Calculated properties

Crystal; Method; Remark; Minimum energy thermochemically required for the reaction at 0 K [eV]
the gas-phase dissociative electron attachment e⁻ + RuO(OH)2 → Ru(OH)2⁻ + O; PBE0-D3(BJ)//ωB97X-D3(BJ); "not checked against measurements; a ground state's spin is unsure"; 3.20